Computed values

DyHS in P63/mmc was studied in r2SCAN+rVV10 with independent particles and HSE06's gap, where its Abbe number equals 13.7, its spread in the absorption edge across light polarizations equals 1.16 eV, its high-frequency dielectric constant ε_∞ in the independent-particle approximation equals 6.82, its theoretical maximum solar cell efficiency for a film 500 nm thick equals 5.5 % and its optical absorption coefficient α at 589 nm equals 0.00 per μm.
Within r2SCAN with independent particles and HSE06's gap, Lu2BaO4 in Pnma is found to have an Abbe number of 45.3.